Simulation summary

PBEsol predicts that Al3AsSb2 [Imm2] (remark: doubtful) has a static dielectric constant ε_0 of 12.9. HSE06+D3 predicts that InGaS3 [Cmc21] (-1.5% biaxial strain in the (010) plane) (remark: doubtful: the cell isn't fully relaxed) has a cell volume per atom of 22.1 Å^3/atom.